{"compound": "Sc-Pd-Ga-Sn compound Sc₃Pd₂GaSn₃", "space_group": "P6̄, no. 174", "system": "fixed Sc₃Pd₂Al₃Ga cell", "method": "TM", "density of states N(E) averaged over approximately E_F ± 0.2 eV [states/eV per atom]": 0.373}
{"compound": "Nb₄SiC₅", "space_group": "R3m, no. 160", "system": "fixed Ge₄SiC₅ cell", "method": "r²SCAN+rVV10", "density of states N(E) averaged over approximately E_F ± 0.2 eV [states/eV per atom]": 0.566}
{"compound": "La-Sr-Pd compound LaSr₃Pd", "space_group": "I4mm, no. 107", "method": "r2SCAN", "remark": "doubtful: the average over energy may be far from the value at the Fermi level itself, and can even change the other way", "density of states N(E) averaged over approximately E_F ± 0.2 eV [states/eV per atom]": 0.989}
{"compound": "hafnium aluminum carbide Hf₅AlC₂", "space_group": "P6̄m2, no. 187", "method": "WC", "density of states N(E) averaged over approximately E_F ± 0.2 eV [states/eV per atom]": 0.385}
{"compound": "nickel silver tin antimonide Ni₃AgSn₂Sb", "space_group": "Cm, no. 8", "method": "PBEsol", "density of states N(E) averaged over approximately E_F ± 0.2 eV [states/eV per atom]": 0.464}
{"compound": "Ag-Cu-Sn compound AgCu₂Sn₄", "space_group": "R3̄m, no. 166", "method": "MS2", "density of states N(E) averaged over approximately E_F ± 0.2 eV [states/eV per atom]": 0.405}
{"compound": "lutetium zirconium iron germanide LuZrFeGe₂", "space_group": "C2/m, no. 12", "system": "fixed ScZrFeGe₂ cell", "method": "HSE06", "density of states N(E) averaged over approximately E_F ± 0.2 eV [states/eV per atom]": 0.428}
{"compound": "Fe-Pt compound Fe₇Pt", "space_group": "Pmmm, no. 47", "method": "r2SCAN", "density of states N(E) averaged over approximately E_F ± 0.2 eV [states/eV per atom]": 0.448, "spin polarisation of the electronic states near the Fermi level [%]": -41.75, "Hill shear modulus [GPa]": 76.66, "VRH-averaged elastic modulus E [GPa]": 202.8, "maximum spin magnetic moment on a single atom [Bohr magnetons]": 3.064, "ν_H": 0.323}